DFT (r2SCAN) run on PtCd5 (P-62m), keeping the PtAg5 lattice finished: phonon-limited basal-plane resistivity at 300 K = 4.608 μΩ cm, c-axis resistivity due to electron-phonon scattering at 300 K = 3.964 μΩ cm, electron-phonon coupling constant λ = 0.212, electron mean free path (EMFP) at 300 K = 24.22 nm
DFT (PBEsol) run on Zr3Mo2 (R-3m), on the lattice of Ti3Mo2 finished: phonon-limited basal-plane resistivity at 300 K = 29.78 μΩ cm, c-axis resistivity due to electron-phonon scattering at 300 K = 21.29 μΩ cm, electron-phonon coupling constant λ = 0.948, electron mean free path (EMFP) at 300 K = 2.971 nm
DFT (r2SCAN) run on CaRhZn2 (R3m) finished: phonon-limited basal-plane resistivity at 300 K = 21.47 μΩ cm, c-axis resistivity due to electron-phonon scattering at 300 K = 75.74 μΩ cm, electron-phonon coupling constant λ = 0.561, electron mean free path (EMFP) at 300 K = 5.862 nm
DFT (r2SCAN) run on Ni2GaSi (P4/mmm) finished: phonon-limited basal-plane resistivity at 300 K = 10.36 μΩ cm, c-axis resistivity due to electron-phonon scattering at 300 K = 14.43 μΩ cm, electron-phonon coupling constant λ = 0.365, electron mean free path (EMFP) at 300 K = 10.86 nm
DFT (r2SCAN) run on AgCu2 (I4/mmm) finished: phonon-limited basal-plane resistivity at 300 K = 2.483 μΩ cm, c-axis resistivity due to electron-phonon scattering at 300 K = 2.562 μΩ cm, electron-phonon coupling constant λ = 0.166, electron mean free path (EMFP) at 300 K = 31.91 nm
DFT (PBEsol) run on TaVW4Mo2 (P-4m2) finished: phonon-limited basal-plane resistivity at 300 K = 4.702 μΩ cm, c-axis resistivity due to electron-phonon scattering at 300 K = 4.560 μΩ cm, electron-phonon coupling constant λ = 0.216, electron mean free path (EMFP) at 300 K = 19.89 nm
DFT (r2SCAN) run on ZrCo2P2 (P-3m1) finished: phonon-limited basal-plane resistivity at 300 K = 42.15 μΩ cm, c-axis resistivity due to electron-phonon scattering at 300 K = 34.45 μΩ cm, electron-phonon coupling constant λ = 0.609, electron mean free path (EMFP) at 300 K = 2.994 nm
DFT (r2SCAN) run on RuCu3 (P-6m2) finished: phonon-limited basal-plane resistivity at 300 K = 15.71 μΩ cm, c-axis resistivity due to electron-phonon scattering at 300 K = 21.93 μΩ cm, electron-phonon coupling constant λ = 0.827, electron mean free path (EMFP) at 300 K = 5.714 nm
DFT (PBEsol) run on AuB3 (P-6m2), keeping the IrB3 lattice finished: phonon-limited basal-plane resistivity at 300 K = 9.885 μΩ cm, c-axis resistivity due to electron-phonon scattering at 300 K = 6.656 μΩ cm, electron-phonon coupling constant λ = 0.158, electron mean free path (EMFP) at 300 K = 33.06 nm
DFT (r2SCAN) run on Ti4C2GeZn (P-6m2) finished: phonon-limited basal-plane resistivity at 300 K = 17.62 μΩ cm, c-axis resistivity due to electron-phonon scattering at 300 K = 138.3 μΩ cm, electron-phonon coupling constant λ = 0.335, electron mean free path (EMFP) at 300 K = 8.010 nm
DFT (PBEsol) run on BaCu2In (R-3m), on the lattice of BaPt2In finished: phonon-limited basal-plane resistivity at 300 K = 23.98 μΩ cm, c-axis resistivity due to electron-phonon scattering at 300 K = 87.41 μΩ cm, electron-phonon coupling constant λ = 0.565, electron mean free path (EMFP) at 300 K = 4.881 nm
DFT (r2SCAN) run on CaScPt2Ga2 (P-3m1) finished: phonon-limited basal-plane resistivity at 300 K = 19.20 μΩ cm, c-axis resistivity due to electron-phonon scattering at 300 K = 41.88 μΩ cm, electron-phonon coupling constant λ = 0.558, electron mean free path (EMFP) at 300 K = 5.343 nm
DFT (r2SCAN) run on ScPt6Zn (P4/mmm) finished: phonon-limited basal-plane resistivity at 300 K = 17.31 μΩ cm, c-axis resistivity due to electron-phonon scattering at 300 K = 21.49 μΩ cm, electron-phonon coupling constant λ = 0.421, electron mean free path (EMFP) at 300 K = 6.457 nm
DFT (r2SCAN) run on Cu2SnGeP4 (I-4) finished: phonon-limited basal-plane resistivity at 300 K = 32.42 μΩ cm, c-axis resistivity due to electron-phonon scattering at 300 K = 29.06 μΩ cm, electron-phonon coupling constant λ = 0.577, electron mean free path (EMFP) at 300 K = 6.116 nm
DFT (PBEsol) run on HfZrGeN (P-6m2), keeping the HfZrSnN lattice finished: phonon-limited basal-plane resistivity at 300 K = 20.12 μΩ cm, c-axis resistivity due to electron-phonon scattering at 300 K = 59.13 μΩ cm, electron-phonon coupling constant λ = 0.645, electron mean free path (EMFP) at 300 K = 4.947 nm
DFT (r2SCAN) run on ScZrNi4Al2 (P-6m2) finished: phonon-limited basal-plane resistivity at 300 K = 26.94 μΩ cm, c-axis resistivity due to electron-phonon scattering at 300 K = 46.14 μΩ cm, electron-phonon coupling constant λ = 0.492, electron mean free path (EMFP) at 300 K = 3.989 nm